Computed values

Q: What does HSE06 on r²SCAN geometries give for W-substituted α-Ga2O3 (R-3c) ([W] = 2.6×10²¹ cm⁻³, 6.25% of Ga sites) (non-SOC calculation, ordered array of neutral impurities, host at its undoped r2SCAN lattice constants) (remark: not checked against measurements)?
A: The percentage contribution of tungsten to the conduction band minimum (CBM) is 1.4 % and the conduction-band-edge spin splitting ΔE_c (minority − majority) is 0.065 eV.